Simulation summary

[DFT (r2SCAN)] Ni3YDyP3O (space group P4/nmm): ΔHf = -1.55 eV per atom
[hybrid DFT (HSE06)] gallium niobate (space group C2/m): ΔHf = -2.44 eV per atom
[DFT (r2SCAN)] Ce3La9N13 (space group R3): ΔHf = -1.50 eV per atom
[r2SCAN+rVV10] InZnCdOF5 (space group Cmmm): ΔHf = -2.44 eV per atom
[DFT (r2SCAN)] SnCu3 (space group I4/mmm): ΔHf = 0.07 eV per atom [expt.: SnCu3 (ε): formation enthalpy -33 kJ/mol (298 K)]
[hybrid DFT (HSE06)] ZnGeClF3 (space group P2_13): ΔHf = -2.00 eV per atom
[DFT (r2SCAN)] Pb2Ba3Si3O11 (space group P-6): ΔHf = -2.80 eV per atom
[r2SCAN+U] Pt2FeKO6 (space group P-31m): ΔHf = -1.19 eV per atom
[r2SCAN+rVV10] InGeTe2 (space group P2_1/c): ΔHf = -0.09 eV per atom
[r2SCAN+rVV10] Al2MgTe4 (space group I-4): ΔHf = -0.69 eV per atom
[DFT (r2SCAN)] PdBi (space group P63/mmc): ΔHf = -0.30 eV per atom
[hybrid DFT (HSE06)] ordered In0.5Ga0.5P (space group Pmn2_1): ΔHf = -0.40 eV per atom
[DFT (r2SCAN)] Tc11Ge (space group Pmm2), spin polarization neglected: ΔHf = -0.05 eV per atom
[r2SCAN+rVV10] CdBa2AsP (space group Cmc2_1): ΔHf = -1.13 eV per atom
[DFT (r2SCAN)] zinc cobaltite (space group Fd-3m): ΔHf = -1.50 eV per atom
[DFT (LDA)] KNi2Ir3S8 (space group C2/m): ΔHf = -0.54 eV per atom
[r2SCAN+rVV10] Li2RbI3 (space group Imm2): ΔHf = -1.47 eV per atom
[r2SCAN+rVV10] ordered InAs0.5P0.5 (space group P2/m): ΔHf = -0.28 eV per atom
[DFT (r2SCAN)] ordered Hf0.5Zr2.5N4 (space group P2_1/m): ΔHf = -1.82 eV per atom
[optB86b-vdW] GaZn4Pt5 (space group Cmmm): ΔHf = -0.57 eV per atom
[DFT (r2SCAN)] RaB6 (space group Pm-3m): ΔHf = -0.41 eV per atom
[HSE06+D3] indium monosulfide (space group R-3m): ΔHf = -0.63 eV per atom [expt.: InS (Pnnm): formation enthalpy -33 kcal/mol (298 K)]
[r2SCANh] gallium selenide (space group Pnnm): ΔHf = -0.63 eV per atom [expt.: GaSe (phase not stated): formation enthalpy -161.2 kJ/mol]
[DFT (r2SCAN)] Th2PbO2 (space group I4/mmm): ΔHf = -2.70 eV per atom